First-principles data

Calculations on tetragonal HRhV (space group P4/mmm) with r2SCAN yield a computed band gap of 0.00 eV.

With r2SCAN+rVV10, we obtain for triclinic C8H8N8S2Zn (space group P-1) a nearest neighbours (C–H) of 1.08 Å, a nearest neighbours (C–N) of 1.18 Å, a nearest neighbours (C–S) of 1.61 Å and a nearest neighbours (Zn–N) of 1.92 Å.

With r2SCAN, we obtain for orthorhombic Nb3Pt2Rh3 (space group Pmmm) a computed band gap with spin-orbit coupling of 0.00 eV.

With r2SCAN, we obtain for orthorhombic Cs2CuF4 (space group Cmce) a mean electron mass of 16.00 m_e.